Simulation summary

According to r2SCAN+rVV10, MgBeS2 in I-42d (temperature: 300) has a lattice thermal conductivity in its best direction at 300 K by the Boltzmann equation in r2SCAN of 25.50 W/(m K), a mean lattice thermal conductivity with one isotope of each element at 300 K by the Boltzmann equation in r2SCAN of 24.98 W/(m K), a share of the heat-carrying phonons' scattering that is by four-phonon collisions at 300 K by the Boltzmann equation in r2SCAN of 5.7 %, a free path beyond which half of the heat is carried at 300 K by the Boltzmann equation in r2SCAN of 94.0 nm, a lattice thermal conductivity along a at 300 K by the Boltzmann equation in r2SCAN of 25.50 W/(m K) and a lattice thermal conductivity along b at 300 K by the Boltzmann equation in r2SCAN of 25.50 W/(m K). At the r2SCAN+rVV10 level, TlCu2TaTe4 in C2 (temperature: 300) shows a lattice thermal conductivity in its best direction at 300 K by the Boltzmann equation in r2SCAN of 0.38 W/(m K), a mean lattice thermal conductivity with one isotope of each element at 300 K by the Boltzmann equation in r2SCAN of 0.28 W/(m K), a share of the heat-carrying phonons' scattering that is by four-phonon collisions at 300 K by the Boltzmann equation in r2SCAN of 23.0 %, a free path beyond which half of the heat is carried at 300 K by the Boltzmann equation in r2SCAN of 2.8 nm, a lattice thermal conductivity along a at 300 K by the Boltzmann equation in r2SCAN of 0.17 W/(m K) and a lattice thermal conductivity along b at 300 K by the Boltzmann equation in r2SCAN of 0.38 W/(m K). At the r2SCAN+rVV10 level, In2AlSb3 in I-4m2 shows a lattice thermal conductivity in its best direction at 300 K by the Boltzmann equation in r2SCAN of 13.62 W/(m K). At the r2SCAN+rVV10 level, In7As5S3 in Cm shows a lattice thermal conductivity in its best direction at 300 K by the Boltzmann equation in r2SCAN of 5.47 W/(m K) and a share of the lattice thermal conductivity in r2SCAN with dispersion forces at 300 K that is left in grains of 50 nm of 40 %. At the DFT-r2SCAN level, Ru3IrSb9Te3 in R3 (temperature: 300, grain: 50) shows a lattice thermal conductivity in its best direction at 300 K by the Boltzmann equation in r2SCAN of 12.66 W/(m K), a mean lattice thermal conductivity with one isotope of each element at 300 K by the Boltzmann equation in r2SCAN of 12.52 W/(m K), a share of the heat-carrying phonons' scattering that is by four-phonon collisions at 300 K by the Boltzmann equation in r2SCAN of 3.2 %, a free path beyond which half of the heat is carried at 300 K by the Boltzmann equation in r2SCAN of 187.9 nm, a lattice thermal conductivity along a at 300 K by the Boltzmann equation in r2SCAN of 12.04 W/(m K) and a lattice thermal conductivity along b at 300 K by the Boltzmann equation in r2SCAN of 12.04 W/(m K). At the DFT-r2SCAN level, NaCu3TiSe4 in P-43m (temperature: 300) shows a lattice thermal conductivity in its best direction at 300 K by the Boltzmann equation in r2SCAN of 1.59 W/(m K), a mean lattice thermal conductivity with one isotope of each element at 300 K by the Boltzmann equation in r2SCAN of 1.60 W/(m K), a share of the heat-carrying phonons' scattering that is by four-phonon collisions at 300 K by the Boltzmann equation in r2SCAN of 15.1 %, a free path beyond which half of the heat is carried at 300 K by the Boltzmann equation in r2SCAN of 12.0 nm, a lattice thermal conductivity along a at 300 K by the Boltzmann equation in r2SCAN of 1.59 W/(m K) and a lattice thermal conductivity along b at 300 K by the Boltzmann equation in r2SCAN of 1.59 W/(m K). At the DFT-r2SCAN level, Y2WO6 in P2_12_12_1 shows a lattice thermal conductivity in its best direction at 300 K by the Boltzmann equation in r2SCAN of 3.39 W/(m K) and a ratio of the lattice thermal conductivity to the linear expansion at 300 K in r2SCAN of 0.50 MW/m. According to r2SCAN+rVV10, WMoTe2S2 in Pmma has a lattice thermal conductivity in its best direction at 300 K by the Boltzmann equation in r2SCAN of 40.51 W/(m K). According to DFT-r2SCAN, α-SrCN2 has a lattice thermal conductivity in its best direction at 300 K by the Boltzmann equation in r2SCAN of 6.26 W/(m K). At the r2SCAN+rVV10 level, Ru2ZrSn in Fm-3m (temperature: 300) (remark: without scattering by electrons) shows a lattice thermal conductivity in its best direction at 300 K by the Boltzmann equation in r2SCAN of 28.53 W/(m K), a mean lattice thermal conductivity with one isotope of each element at 300 K by the Boltzmann equation in r2SCAN of 39.71 W/(m K), a lattice thermal conductivity along a at 300 K by the Boltzmann equation in r2SCAN of 28.53 W/(m K), a lattice thermal conductivity along b at 300 K by the Boltzmann equation in r2SCAN of 28.53 W/(m K) and a lattice thermal conductivity along c at 300 K by the Boltzmann equation in r2SCAN of 28.53 W/(m K). According to DFT-r2SCAN, chalcopyrite BeSnP2 (temperature: 300) has a lattice thermal conductivity in its best direction at 300 K by the Boltzmann equation in r2SCAN of 36.93 W/(m K), a mean lattice thermal conductivity with one isotope of each element at 300 K by the Boltzmann equation in r2SCAN of 42.21 W/(m K), a share of the heat-carrying phonons' scattering that is by four-phonon collisions at 300 K by the Boltzmann equation in r2SCAN of 6.6 %, a free path beyond which half of the heat is carried at 300 K by the Boltzmann equation in r2SCAN of 435.7 nm, a lattice thermal conductivity along a at 300 K by the Boltzmann equation in r2SCAN of 36.93 W/(m K) and a lattice thermal conductivity along b at 300 K by the Boltzmann equation in r2SCAN of 36.93 W/(m K). According to DFT-r2SCAN, Lu3YC3 in R3c (temperature: 300) has a lattice thermal conductivity in its best direction at 300 K by the Boltzmann equation in r2SCAN of 5.05 W/(m K), a mean lattice thermal conductivity with one isotope of each element at 300 K by the Boltzmann equation in r2SCAN of 4.36 W/(m K), a share of the heat-carrying phonons' scattering that is by four-phonon collisions at 300 K by the Boltzmann equation in r2SCAN of 16.5 %, a free path beyond which half of the heat is carried at 300 K by the Boltzmann equation in r2SCAN of 10.8 nm, a lattice thermal conductivity along a at 300 K by the Boltzmann equation in r2SCAN of 4.02 W/(m K) and a lattice thermal conductivity along b at 300 K by the Boltzmann equation in r2SCAN of 4.02 W/(m K). According to DFT-r2SCAN, LaNdRhIrO6 in P21 has a lattice thermal conductivity in its best direction at 300 K by the Boltzmann equation in r2SCAN of 6.38 W/(m K). At the DFT-r2SCAN level, K2SrBeI4Br2 in Cmc2_1 (temperature: 300) shows a lattice thermal conductivity in its best direction at 300 K by the Boltzmann equation in r2SCAN of 0.34 W/(m K), a mean lattice thermal conductivity with one isotope of each element at 300 K by the Boltzmann equation in r2SCAN of 0.29 W/(m K), a share of the heat-carrying phonons' scattering that is by four-phonon collisions at 300 K by the Boltzmann equation in r2SCAN of 18.7 %, a free path beyond which half of the heat is carried at 300 K by the Boltzmann equation in r2SCAN of 9.3 nm, a lattice thermal conductivity along a at 300 K by the Boltzmann equation in r2SCAN of 0.27 W/(m K) and a lattice thermal conductivity along b at 300 K by the Boltzmann equation in r2SCAN of 0.25 W/(m K). At the DFT-r2SCAN level, PtSn3O8 in Cmmm (temperature: 300) shows a lattice thermal conductivity in its best direction at 300 K by the Boltzmann equation in r2SCAN of 49.09 W/(m K), a mean lattice thermal conductivity with one isotope of each element at 300 K by the Boltzmann equation in r2SCAN of 39.37 W/(m K), a share of the heat-carrying phonons' scattering that is by four-phonon collisions at 300 K by the Boltzmann equation in r2SCAN of 5.7 %, a free path beyond which half of the heat is carried at 300 K by the Boltzmann equation in r2SCAN of 82.8 nm, a lattice thermal conductivity along a at 300 K by the Boltzmann equation in r2SCAN of 32.39 W/(m K) and a lattice thermal conductivity along b at 300 K by the Boltzmann equation in r2SCAN of 31.57 W/(m K). According to DFT-r2SCAN, ZnBeO2 in I-42d (temperature: 300) has a lattice thermal conductivity in its best direction at 300 K by the Boltzmann equation in r2SCAN of 28.27 W/(m K), a mean lattice thermal conductivity with one isotope of each element at 300 K by the Boltzmann equation in r2SCAN of 28.22 W/(m K), a share of the heat-carrying phonons' scattering that is by four-phonon collisions at 300 K by the Boltzmann equation in r2SCAN of 4.1 %, a free path beyond which half of the heat is carried at 300 K by the Boltzmann equation in r2SCAN of 155.7 nm, a lattice thermal conductivity along a at 300 K by the Boltzmann equation in r2SCAN of 28.27 W/(m K) and a lattice thermal conductivity along b at 300 K by the Boltzmann equation in r2SCAN of 28.27 W/(m K). At the r2SCAN+rVV10 level, Zr7I6Br8 in R3 (temperature: 300) shows a lattice thermal conductivity in its best direction at 300 K by the Boltzmann equation in r2SCAN of 10.31 W/(m K), a mean lattice thermal conductivity with one isotope of each element at 300 K by the Boltzmann equation in r2SCAN of 7.29 W/(m K), a share of the heat-carrying phonons' scattering that is by four-phonon collisions at 300 K by the Boltzmann equation in r2SCAN of 3.2 %, a free path beyond which half of the heat is carried at 300 K by the Boltzmann equation in r2SCAN of 94.8 nm, a lattice thermal conductivity along a at 300 K by the Boltzmann equation in r2SCAN of 10.31 W/(m K) and a lattice thermal conductivity along b at 300 K by the Boltzmann equation in r2SCAN of 10.31 W/(m K). According to DFT-r2SCAN, Ag2CdSiTe4 in I-4 (temperature: 300) has a lattice thermal conductivity in its best direction at 300 K by the Boltzmann equation in r2SCAN of 1.03 W/(m K), a mean lattice thermal conductivity with one isotope of each element at 300 K by the Boltzmann equation in r2SCAN of 1.04 W/(m K), a share of the heat-carrying phonons' scattering that is by four-phonon collisions at 300 K by the Boltzmann equation in r2SCAN of 27.3 %, a free path beyond which half of the heat is carried at 300 K by the Boltzmann equation in r2SCAN of 64.7 nm, a lattice thermal conductivity along a at 300 K by the Boltzmann equation in r2SCAN of 1.02 W/(m K) and a lattice thermal conductivity along b at 300 K by the Boltzmann equation in r2SCAN of 1.02 W/(m K). According to r2SCAN+rVV10, Sc2OSe2 in C2/m (temperature: 300) has a lattice thermal conductivity in its best direction at 300 K by the Boltzmann equation in r2SCAN of 3.69 W/(m K), a mean lattice thermal conductivity with one isotope of each element at 300 K by the Boltzmann equation in r2SCAN of 3.38 W/(m K), a share of the heat-carrying phonons' scattering that is by four-phonon collisions at 300 K by the Boltzmann equation in r2SCAN of 3.2 %, a free path beyond which half of the heat is carried at 300 K by the Boltzmann equation in r2SCAN of 44.3 nm, a lattice thermal conductivity along a at 300 K by the Boltzmann equation in r2SCAN of 3.13 W/(m K) and a lattice thermal conductivity along b at 300 K by the Boltzmann equation in r2SCAN of 3.69 W/(m K). At the DFT-r2SCAN level, Cu2CdSiTe2S2 in C2 shows a lattice thermal conductivity in its best direction at 300 K by the Boltzmann equation in r2SCAN of 3.89 W/(m K). At the DFT-r2SCAN level, ZnGa2GeN4 in I-42m shows a lattice thermal conductivity in its best direction at 300 K by the Boltzmann equation in r2SCAN of 88.58 W/(m K). At the r2SCAN+rVV10 level, Cs3VTe4 in Pnma (temperature: 300) shows a lattice thermal conductivity in its best direction at 300 K by the Boltzmann equation in r2SCAN of 0.20 W/(m K), a mean lattice thermal conductivity with one isotope of each element at 300 K by the Boltzmann equation in r2SCAN of 0.18 W/(m K), a share of the heat-carrying phonons' scattering that is by four-phonon collisions at 300 K by the Boltzmann equation in r2SCAN of 27.0 %, a free path beyond which half of the heat is carried at 300 K by the Boltzmann equation in r2SCAN of 2.0 nm, a lattice thermal conductivity along a at 300 K by the Boltzmann equation in r2SCAN of 0.16 W/(m K) and a lattice thermal conductivity along b at 300 K by the Boltzmann equation in r2SCAN of 0.20 W/(m K). According to DFT-r2SCAN, Li3Zr3TiNi4In3Pb in Cm (temperature: 300) has a lattice thermal conductivity in its best direction at 300 K by the Boltzmann equation in r2SCAN of 5.23 W/(m K), a mean lattice thermal conductivity with one isotope of each element at 300 K by the Boltzmann equation in r2SCAN of 4.91 W/(m K), a share of the heat-carrying phonons' scattering that is by four-phonon collisions at 300 K by the Boltzmann equation in r2SCAN of 3.8 %, a free path beyond which half of the heat is carried at 300 K by the Boltzmann equation in r2SCAN of 65.9 nm, a lattice thermal conductivity along a at 300 K by the Boltzmann equation in r2SCAN of 4.70 W/(m K) and a lattice thermal conductivity along b at 300 K by the Boltzmann equation in r2SCAN of 5.23 W/(m K). At the r2SCAN+D4 level, CdSb2I2 in R-3m (temperature: 300) shows a lattice thermal conductivity in its best direction at 300 K by the Boltzmann equation in r2SCAN of 2.78 W/(m K), a mean lattice thermal conductivity with one isotope of each element at 300 K by the Boltzmann equation in r2SCAN of 1.97 W/(m K), a share of the heat-carrying phonons' scattering that is by four-phonon collisions at 300 K by the Boltzmann equation in r2SCAN of 16.6 %, a free path beyond which half of the heat is carried at 300 K by the Boltzmann equation in r2SCAN of 18.8 nm, a lattice thermal conductivity along a at 300 K by the Boltzmann equation in r2SCAN of 2.78 W/(m K) and a lattice thermal conductivity along b at 300 K by the Boltzmann equation in r2SCAN of 2.78 W/(m K). At the DFT-r2SCAN level, MgSc(CN2)N in R3m (temperature: 300) shows a lattice thermal conductivity in its best direction at 300 K by the Boltzmann equation in r2SCAN of 16.04 W/(m K), a mean lattice thermal conductivity with one isotope of each element at 300 K by the Boltzmann equation in r2SCAN of 14.47 W/(m K), a share of the heat-carrying phonons' scattering that is by four-phonon collisions at 300 K by the Boltzmann equation in r2SCAN of 22.1 %, a free path beyond which half of the heat is carried at 300 K by the Boltzmann equation in r2SCAN of 19.0 nm, a lattice thermal conductivity along a at 300 K by the Boltzmann equation in r2SCAN of 16.04 W/(m K) and a lattice thermal conductivity along b at 300 K by the Boltzmann equation in r2SCAN of 16.04 W/(m K). At the r2SCAN+rVV10 level, LuZnHfN3 in R3m (temperature: 300) shows a lattice thermal conductivity in its best direction at 300 K by the Boltzmann equation in r2SCAN of 14.39 W/(m K), a mean lattice thermal conductivity with one isotope of each element at 300 K by the Boltzmann equation in r2SCAN of 12.90 W/(m K), a share of the heat-carrying phonons' scattering that is by four-phonon collisions at 300 K by the Boltzmann equation in r2SCAN of 7.0 %, a free path beyond which half of the heat is carried at 300 K by the Boltzmann equation in r2SCAN of 46.8 nm, a lattice thermal conductivity along a at 300 K by the Boltzmann equation in r2SCAN of 14.39 W/(m K) and a lattice thermal conductivity along b at 300 K by the Boltzmann equation in r2SCAN of 14.39 W/(m K). At the r2SCAN+rVV10 level, Cs2InGaTe4 in C2/c (temperature: 300) shows a lattice thermal conductivity in its best direction at 300 K by the Boltzmann equation in r2SCAN of 0.31 W/(m K), a mean lattice thermal conductivity with one isotope of each element at 300 K by the Boltzmann equation in r2SCAN of 0.26 W/(m K), a share of the heat-carrying phonons' scattering that is by four-phonon collisions at 300 K by the Boltzmann equation in r2SCAN of 25.5 %, a free path beyond which half of the heat is carried at 300 K by the Boltzmann equation in r2SCAN of 8.2 nm, a lattice thermal conductivity along a at 300 K by the Boltzmann equation in r2SCAN of 0.29 W/(m K) and a lattice thermal conductivity along b at 300 K by the Boltzmann equation in r2SCAN of 0.31 W/(m K). At the DFT-r2SCAN level, Zn2BiSb3 in P4_1 (temperature: 300) shows a lattice thermal conductivity in its best direction at 300 K by the Boltzmann equation in r2SCAN of 4.74 W/(m K), a mean lattice thermal conductivity with one isotope of each element at 300 K by the Boltzmann equation in r2SCAN of 4.41 W/(m K), a share of the heat-carrying phonons' scattering that is by four-phonon collisions at 300 K by the Boltzmann equation in r2SCAN of 9.2 %, a free path beyond which half of the heat is carried at 300 K by the Boltzmann equation in r2SCAN of 193.5 nm, a lattice thermal conductivity along a at 300 K by the Boltzmann equation in r2SCAN of 4.74 W/(m K) and a lattice thermal conductivity along b at 300 K by the Boltzmann equation in r2SCAN of 4.74 W/(m K). At the r2SCAN+rVV10 level, Sn2TeSe in R3m shows a lattice thermal conductivity in its best direction at 300 K by the Boltzmann equation in r2SCAN of 1.34 W/(m K). According to DFT-r2SCAN, MgAs2O6 in P-31m (temperature: 300) has a lattice thermal conductivity in its best direction at 300 K by the Boltzmann equation in r2SCAN of 24.82 W/(m K), a mean lattice thermal conductivity with one isotope of each element at 300 K by the Boltzmann equation in r2SCAN of 19.85 W/(m K), a share of the heat-carrying phonons' scattering that is by four-phonon collisions at 300 K by the Boltzmann equation in r2SCAN of 3.9 %, a free path beyond which half of the heat is carried at 300 K by the Boltzmann equation in r2SCAN of 45.5 nm, a lattice thermal conductivity along a at 300 K by the Boltzmann equation in r2SCAN of 24.82 W/(m K) and a lattice thermal conductivity along b at 300 K by the Boltzmann equation in r2SCAN of 24.82 W/(m K). At the r2SCAN+rVV10 level, Se8S in C2 shows a lattice thermal conductivity in its best direction at 300 K by the Boltzmann equation in r2SCAN of 3.47 W/(m K). At the DFT-r2SCAN level, 2H-CuScO2 (temperature: 300) shows a lattice thermal conductivity in its best direction at 300 K by the Boltzmann equation in r2SCAN of 29.79 W/(m K), a mean lattice thermal conductivity with one isotope of each element at 300 K by the Boltzmann equation in r2SCAN of 24.04 W/(m K), a share of the heat-carrying phonons' scattering that is by four-phonon collisions at 300 K by the Boltzmann equation in r2SCAN of 15.0 %, a free path beyond which half of the heat is carried at 300 K by the Boltzmann equation in r2SCAN of 110.6 nm, a lattice thermal conductivity along a at 300 K by the Boltzmann equation in r2SCAN of 20.34 W/(m K) and a lattice thermal conductivity along b at 300 K by the Boltzmann equation in r2SCAN of 20.34 W/(m K).